Calculated properties

Compound & System & Functional & Remark & avg. NN bond length at the Ge atom [angstrom] & Magnitude of the Ge off-centring from the lattice site [angstrom] & Spin magnetic moment per dopant atom [μB] & ⟨d$_{NN}$⟩ of the replaced atom in the pure host [angstrom] & Mean Δa/a$_{0}$ (free cell) [%] & Dopant-induced linear strain normalized to dopant density [Å^3] \\
\hline
AlP:Ge (F-43m, N_Ge = 7.6×10²⁰ cm⁻³, 3.12% of P sites) & periodic array of neutral dopants, at the undoped r2SCAN lattice, site symmetry -43m & r2SCAN meta-GGA & not checked against measurements; another form is close in energy, and other methods may prefer it & 2.442 & 0.00 & 0.93 & 2.372 & 0.178 & 2.34 \\